First-principles data

According to r2SCAN+rVV10, Zr3Ru4Bi (P4/mmm, tetragonal) has a shear modulus of 63 GPa and a Young's modulus of 171 GPa. At the DFT (r2SCAN) level, Mg6Zn5Ga2Sb2O18F2 (I-4, tetragonal) shows a shear modulus of 70 GPa and a Young's modulus of 182 GPa. At the DFT (r2SCAN) level, SrCrN2 (P21/c) shows a shear modulus of 28 GPa and a Young's modulus of 76 GPa. According to r2SCAN+rVV10, LiTi3S6 (P-3m1) has a shear modulus of 35 GPa and a Young's modulus of 85 GPa. According to DFT (r2SCAN), YHfSb (P4/nmm, tetragonal) has a shear modulus of 47 GPa and a Young's modulus of 119 GPa. According to DFT (r2SCAN), Sc2Co3Ga (R-3m, rhombohedral) has a shear modulus of 61 GPa and a Young's modulus of 156 GPa. At the r2SCAN+rVV10 level, MoIn31Sn16SbTe15 (P1, triclinic) shows a shear modulus of 17 GPa and a Young's modulus of 44 GPa. According to DFT (r2SCAN), Mn3CoSi4 (R3) has a shear modulus of 107 GPa and a Young's modulus of 269 GPa. According to r2SCAN+rVV10, ZnSnSbP (Cc, monoclinic) has a shear modulus of 34 GPa and a Young's modulus of 87 GPa. At the DFT (r2SCAN) level, MgTa2O6 (Pbcn) shows a shear modulus of 84 GPa and a Young's modulus of 214 GPa. According to DFT (r2SCAN), Zn2Ga2S5 (P1, triclinic) has a shear modulus of 31 GPa and a Young's modulus of 78 GPa. According to DFT (r2SCAN), YMnB2 (Pnma, orthorhombic) has a shear modulus of 112 GPa and a Young's modulus of 256 GPa.